formula & symmetry & theory & hole mass (harmonic mean over directions) [m_e] \\
\hline
Ga$_{3}$BP$_{3}$Bi & Amm2, no. 38 & r2SCAN+D3(BJ) & 0.152 \\
ordered MgS$_{0.6}$Se$_{0.2}$Te$_{0.2}$ & R3m, no. 160 & r2SCAN+D3(BJ)-ATM & 0.487 \\